Calculated properties

Compound  Space group  Functional  Imaginary dielectric function ε_2 (interband only) at 0.5 eV  Imaginary dielectric function ε_2 (interband only) at 0.75 eV  Imaginary dielectric function ε_2 (interband only) at 1 eV  Imaginary dielectric function ε_2 (interband only) at 1.25 eV  Imaginary dielectric function ε_2 (interband only) at 1.5 eV  Imaginary dielectric function ε_2 (interband only) at 2 eV
SnZnAu6  C2/m, monoclinic  r²SCAN  87  65  38  26  18  12